Simulation summary

## BaCu₂TiS₄ (space group I222), external pressure of 3 GPa
PBEsol results
calculated direct band gap: 0.353 eV

## C₂N₂S (space group Pbca)
evGW0@r2SCAN results
calculated direct band gap: 7.305 eV

## ordered ScSbSe₁.₅Te₁.₅ (space group Pm), external pressure of 2 GPa
v2-sregTM results
calculated direct band gap: 0.446 eV

## In₇Te₁₀ (space group R32), external pressure of 6 GPa
CAM-B3LYP results
calculated direct band gap: 4.257 eV